At the r²SCAN level, orthorhombic ZrCoGe in Pnma shows a V/N of 15.6 Å3/atom.
At the HSE level, monoclinic Cu<sub>2</sub>CdGeTeSe<sub>3</sub> in Cm shows a calculated lowest direct bandgap of 0.81 eV, a mass density of 5.69 g/cm³ and an energy relative to competing phases of 11 meV per atom.
At the r²SCAN level, hexagonal Ba<sub>3</sub>(BO<sub>3</sub>)P in P6<sub>3</sub>/mmc shows a donor level depth E<sub>C</sub> − E<sub>D</sub> (hydrogenic model) of 110.9 meV, an effective donor Bohr radius a<sub>D</sub> of 4.7 Å and a static dielectric constant for point-charge screening of 14.8.
Experimentally, Ag2CdSnSe4 (orthorhombic, Cmc21) has a density of 5.821 g/cm³ (calculated from X-ray cell). According to r²SCAN+rVV10, tetragonal Ag<sub>2</sub>CdSnSe<sub>4</sub> in I-4 has a mass density of 5.74 g/cm³ and an E<sub>coh</sub> of 3.13 eV atom⁻¹.
At the r²SCAN level, rhombohedral Ni<sub>2</sub>Bi<sub>3</sub> in R-3c shows a modulus of rigidity (G) of 34 GPa and a Young's modulus of elasticity of 90 GPa.
According to r²SCAN+rVV10, hexagonal YRh<sub>3</sub> in P6<sub>3</sub>/mmc has a modulus of rigidity (G) of 72 GPa and a Young's modulus of elasticity of 192 GPa.
At the r²SCAN+rVV10 level, BaLaAgSe3 in Cmcm shows a mass density of 6.01 g/cm³, an energy relative to competing phases of -30 meV per atom and an E<sub>coh</sub> of 4.82 eV atom⁻¹.
According to r²SCAN+U, Li4NpO5 in I4/m has a mass density of 5.85 g/cm³ and an energy relative to competing phases of -30 meV per atom.
According to HSE, monoclinic Ag<sub>16</sub>Hg<sub>8</sub>Ge<sub>7</sub>TcO<sub>32</sub> in P2 has a calculated E<sub>gap</sub> of 0.00 eV.
At the r²SCAN level, tetragonal Ti<sub>5</sub>Mn<sub>4</sub>Ag in P4/mmm (no spin) shows a modulus of rigidity (G) of 52.2 GPa and a Young's modulus of elasticity of 141 GPa.
According to r²SCAN, rhombohedral Sc<sub>6</sub>Mg<sub>3</sub>O in R-3m (remark: the magnetic order is undecided) has a net magnetization of 0.44 μB per atom.
According to r²SCAN, orthorhombic ZnSb in Pbca has a net magnetization of 0.00 μB per atom.